Sb_Hg in jacutingaite (HgPt2Se3) (25% Sb) was studied in DFT (PBE), where its lattice parameter along the a axis equals 7.545 Å, its c equals 5.475 Å, its average distance from the dopant site to its 6 nearest neighbors equals 3.020 Å and its ΔV/V (per-atom volumes) equals 0.914 %. P_Se (site 7 of 7) in Ti4SSe7 in Pm (1 in 28) was studied in PBE+D3(BJ), where its lattice parameter along the a axis equals 5.976 Å, its b lattice parameter equals 3.446 Å, its c equals 12.17 Å, its average distance from the dopant site to its 3 nearest neighbors equals 2.411 Å and its ΔV/V (per-atom volumes) equals 0.501 %. Bi_Sn in SnSi3O8 in Immm (1 in 4) was studied in DFT (r2SCAN), where its lattice parameter along the a axis equals 5.682 Å, its b lattice parameter equals 6.050 Å, its c equals 6.308 Å, its average distance from the dopant site to its 6 nearest neighbors equals 2.105 Å and its ΔV/V (per-atom volumes) equals 2.018 %. Within DFT (PBE), MnCoPdNi in Pmm2 is found to have a lattice parameter along the a axis of 2.680 Å, a b lattice parameter of 3.613 Å, a c of 5.297 Å, a density ρ of 9.032 g cm⁻³, a mean distance to the closest neighbouring atom of 2.500 Å and a minimum interatomic distance of 2.453 Å.